crystal; symmetry; method; average distance between Al and its 6 nearest neighbours [Å]; average distance between La and its 6 nearest neighbours [Å]
Cu3LaAl2O6; C2/m, No. 12; r²SCAN; 1.954; 2.391